* gaseous MoCl(OEt)⁺, quartet, cation of: chloro(ethoxo)molybdenum: ωB97X-D3(BJ) Hirshfeld charge on the Mo atom 0.92 e, Hirshfeld charge on the Cl atom -0.06 e, Hirshfeld charge on the ethoxo ligand 0.14 e, Hirshfeld spin population on the Mo atom 2.90, Hirshfeld spin population on the Cl atom 0.08, Hirshfeld spin population on the ethoxo ligand 0.02